Within rev-vdW-DF2, an adlayer of atomic C on Si-terminated MnP-type RhSi(011) (axes b < a < c) (1.58 nm² cell) (remark: not checked against measurements; the surface itself rearranges) is found to have an average formation energy per adsorbate at a coverage of 10.1 nm⁻², relative to gas-phase CH₄ and H₂ of 2.98 eV.

gaseous CH3C≡CH⁺ (doublet, cation of: propyne) was studied in ωB97X-D3(BJ), where its shortest C–H bond length equals 1.077 angstrom, its largest bond distance r(C–H) equals 1.111 angstrom, its minimum C-C bond length equals 1.243 angstrom and its max. bond length d(C-C) equals 1.418 angstrom.